Calculated properties

Within r2SCAN meta-GGA, Hf$_{3}$N (R$\bar{3}$c) is found to have a ρ$_{calc}$ of 13.19 g/cm³, an E$_{hull}$ (compound itself excluded from the hull) of 23 meV atom⁻¹, an E$_{coh}$ per atom of 7.06 eV atom⁻¹ and a N(E$_{F}$) of 0.65 per eV per atom.
The (031) surface of Y3Ni (Pnma) was studied in r2SCAN meta-GGA, where its surface energy equals 1.08 J m⁻².
Within the study of doping limits (r2SCAN, against HSE06's band edges), BaRh$_{2}$Si$_{9}$ (C2/c) is found to have an n-type pinning energy below the CBM of -0.70 eV and a p-type Fermi level limit above E$_{v}$ of -0.41 eV.
Within r2SCAN+rVV10, TeSe$_{2}$ (C2) is found to have a ρ$_{calc}$ of 5.48 g/cm³, an E$_{hull}$ (compound itself excluded from the hull) of -5 meV atom⁻¹ and an E$_{coh}$ per atom of 2.65 eV atom⁻¹.
Within r2SCAN meta-GGA, Fe$_{4}$Al$_{3}$Ge (P4/mmm) is found to have a magnetic moment per atom of 0.00 μB/atom.
Y$_{5}$ThN$_{4}$ (C2/m) was studied in r2SCAN meta-GGA, where its formation enthalpy equals -1.45 eV atom⁻¹.
In$_{7}$GaTe$_{4}$Se$_{16}$ (I$\bar{4}$) was studied in r2SCAN+rVV10, where its incompressibility equals 26 GPa.
Within r2SCAN meta-GGA, the (001) surface of Sr3Al2O6 (I4/mmm) is found to have an ionisation energy of 3.66 eV.
The (213) surface of Nb5Ga2Sb (I4/mcm) was studied in the study of adsorption in HSE06 (starting from r2SCAN's structures), where its E$_{ads}$(O) from HSE06 equals -2.909 eV.
Within r2SCAN meta-GGA, Sc$_{6}$B (P$\bar{3}$1m) is found to have a calculated E$_{gap}$ of 0.00 eV.
Within r2SCAN meta-GGA, CaC2O4 (Pmna) is found to have a ρ$_{calc}$ of 1.95 g/cm³, an E$_{hull}$ (compound itself excluded from the hull) of 70 meV atom⁻¹ and an E$_{coh}$ per atom of 6.06 eV atom⁻¹.
Ni$_{4}$Ir$_{3}$ (I4/mmm) was studied in r2SCAN meta-GGA, where its ρ$_{calc}$ equals 15.59 g/cm³, its E$_{hull}$ (compound itself excluded from the hull) equals 76 meV atom⁻¹, its E$_{coh}$ per atom equals 5.65 eV atom⁻¹ and its N(E$_{F}$) equals 1.11 per eV per atom.